{"formula": "a-Si₃N₄ (F: 4.3 nm⁻², NH: 4.3 nm⁻²)", "case": "reaction BuSH → SBu* + H* (by S-H scission, opening one of the surface's Si-N bonds; BuSH = butanethiol), supercell area of 1.16 nm²", "xc": "optB88-vdW//r2SCAN+rVV10", "remark": "not checked against measurements; its edge-sharing tetrahedra may be unusually reactive; one patch of a glass that a learned potential made; the slab has a lower form", "reaction energy (from the separated reactants to the adsorbed products) [eV]": -0.78}
{"formula": "initially bare monoclinic ZrO2(-111), after replacing 1.5 O per nm² by 2 Cl each", "case": "removal of one surface atom as ZrCl4(g), 1.33 nm² cell", "xc": "RPBE//r2SCAN+rVV10", "remark": "not checked against measurements; an upper bound", "removal energy (at the easiest site found, with any ligands taken from the surface) [eV]": 4.37}
{"formula": "reaction Ru(hfac)2(CO)2* + O* → Ru(hfac)(CO)2* + CF3C(O)2CHC(CF3)O* on Ru(0001)", "case": "hfac: hexafluoroacetylacetonate", "xc": "RPBE//rev-vdW-DF2", "remark": "only an estimate, as no saddle converged", "activation barrier from the separately adsorbed reactants [eV]": 0.94}
{"formula": "NbF₅ adsorbed on the hydroxylated α-Al₂O₃ (0001) surface (15.3 bridging OH nm⁻²)", "case": "molecular adsorption, coverage 0.73 nm⁻²", "xc": "r2SCAN+rVV10", "remark": "not checked against measurements; counts from the monomer, though the vapour can be largely dimers; a bond of the surface opens", "adsorption energy (negative if bound) [eV]": -1.82}
{"formula": "clean InN(10-10)", "case": "reaction Mg (adatom) + In (top layer) → Mg (top layer) + In (adatom) (incorporation of an adatom), 1.61 nm² cell", "xc": "r2SCAN+rVV10", "Bader charge of the Mg atom (as an adatom) [e]": 1.40, "Bader charge of the Mg atom (in the top layer) [e]": 1.68}
{"formula": "alpha-quartz SiO2", "sg": "P3221", "case": "interstitial O, charge +1, spin 1/2, about C1 symmetry, nucleus: Si with 4 O at 1.57 to 1.78 Å, 1.78 Å from the atom with the most spin", "xc": "PBEsol on HSE06 geometries", "net spin on the atom (in its Voronoi cell) [electrons]": -0.001}
{"formula": "amorphous InGaZnO4 of low density (5.53 g/cm³)", "case": "O atom (bonded to 2 In and 1 Ga; 3.37 Å from the defect) at interstitial H (charge +1; as a hydroxyl; nearest metals Zn at 2.4 Å, Ga at 2.6 Å, Ga at 2.6 Å, In at 3.1 Å and Zn at 3.2 Å)", "xc": "HSE06 on r2SCAN geometries", "remark": "such values missed their lab check; a learned potential made the glass", "quadrupole coupling C_Q of ¹⁷O [MHz]": 5.60}
{"formula": "the aqueous conversion of [Ga(C2HO4)(H2O)5]²⁺ (octahedral, singlet, ligand bound by 1 carboxyl O, protonated at carboxyl O) to [Ga(C2HO4)(H2O)4]²⁺ (octahedral, singlet, ligand bound by 2 carboxyl O, protonated at carboxyl O)", "case": "balanced by liquid water; ligand, in any protonation state: oxalate", "xc": "ωB97M-V/SMD//B3LYP-D4 with 12 explicit outer waters and a learned potential's vibrations", "remark": "not checked against measurements; unsure by about 10 kJ/mol", "standard Gibbs energy change at 25 °C [kJ/mol]": 34.0}
{"formula": "monoclinic HfO2", "sg": "P21/c", "case": "C on O's site next to F on O's site, charge 0, spin 1/2, on the O site with 4 Hf at a mean 2.20 Å and the O site with 3 Hf at a mean 2.08 Å, about C1 symmetry, nucleus: O with 4 Hf at 2.13 to 2.27 Å, 2.75 Å from the atom with the most spin", "xc": "hybrid DFT (HSE06)", "remark": "this charge is never the stable one; the sign means little, as η is near 1", "quadrupole coupling eQVzz/h of ¹⁷O [MHz]": -0.66, "field-gradient asymmetry η": 0.92}
{"formula": "gas-phase reaction HfCp2Cl2 + Si(O)(OSiH3)2 → Hf(OSi(OSiH3)2(cyclo[CHCHCHCHCH]))CpCl2", "case": "second reactant: a molecular model of a silanone, which is an Si=O; surface modeled: silica", "xc": "ωB97M-V//ωB97X-D3(BJ)", "remark": "not checked against measurements", "reaction enthalpy at 298 K [kJ/mol]": -243.2, "Gibbs energy of reaction at 100 °C and 1 bar [kJ/mol]": -174.3, "Gibbs energy of reaction at 200 °C and 1 bar [kJ/mol]": -154.4, "Gibbs energy of reaction at 300 °C and 1 bar [kJ/mol]": -134.4, "Gibbs energy of reaction at 400 °C and 1 bar [kJ/mol]": -114.5}
{"formula": "ion-pair production in the gas phase (e + SiH₂(CO) → CO⁺ + SiH₂⁻ + e)", "xc": "r2SCAN-D4//ωB97X-D3(BJ)", "remark": "not checked against measurements", "thermochemical threshold energy at 0 K [eV]": 13.96}
{"formula": "hydroxylated wurtzite ZnO(0001) surface with 5.6 OH per nm² in bridge sites", "case": "surface Zn atom (bonded to 3 O, and to O of the adsorbate; 1.4 Å below the adsorbate-free surface's top heavy atom) beside the adsorbed product of the step O-GaEt2* + H2O → O-GaEt(OH)* + C2H6 (earlier: GaEt3 binds at O-H and loses Et as C2H6), adsorbate coverage of 0.92 per nm²", "xc": "PBEsol ΔSCF on r2SCAN+rVV10 geometries", "remark": "its lab check passed, but had no case like this; the slab has an unscreened polarization field; the slab's own field lowers the top's lines by roughly 0.2 eV against the substrate's; its calibration, in a metal, may not carry over; the product may have lower forms", "core-level Zn 2p3/2 binding energy (from the vacuum level of the adsorbate-free surface, calibrated to one measured line) [eV]": 1023.99}